DFT results

| compound | space group | theory | remark | result |
|---|---|---|---|---|
| Cu2Au2Ba3As4 | P-3m1 | r2SCAN | - | D_calc 7.297 g/cc; mean nearest-neighbor separation 2.701 Å; lattice parameter a 4.403 Å; c lattice constant 16.71 Å; average Cu-site bond length (4 nearest neighbors) 2.543 Å |
| Sc3FeRh2 | P4/mmm | r2SCAN | doubtful | C44 57.16 GPa; ν (Hill average) 0.338; longitudinal wave speed cL in a polycrystal 5.105 km/s; polycrystalline transverse sound velocity 2.526 km/s; Debye temperature derived from elastic moduli 330.0 K |